{"compound": "amorphous InGaZnO4 (cooled at 3 K/ps)", "system": "O atom (bonded to 1 In, 1 Ga and 2 Zn; to 1 In, 1 Ga and 1 Zn without the defect; 3.96 Å from the defect) at interstitial H (charge -1; as H on metal; nearest metals Zn at 1.7 Å, Zn at 1.9 Å, In at 2.2 Å, Ga at 2.7 Å and Ga at 3.1 Å)", "method": "HSE06 on r2SCAN geometries", "remark": "such values missed their lab check; a learned potential made the glass; usually not the lowest form at this charge; includes a lasting rearrangement of the glass", "nuclear quadrupole coupling constant C_Q of ¹⁷O [MHz]": -2.79}